- CaCu$_{9}$Zn$_{2}$ intermetallic [I4$_{1}$/amd]: r2SCAN ρλ figure of merit along the worst transport axis 17.7 ×10⁻¹⁶ Ω m²
- ordered PdSn$_{0.25}$Si$_{0.75}$ [Pm]: r2SCAN (remark: metallic, and in good metals electrons carry most of the heat) ratio of bulk to shear moduli (K/G) 2.70, speed of longitudinal sound waves 5.10 km/s, v$_{t}$ 2.54 km/s, Debye sound velocity v$_{D}$ 2.85 km/s, Θ$_{D}$ 337 K, minimum lattice thermal conductivity 0.89 W m⁻¹ K⁻¹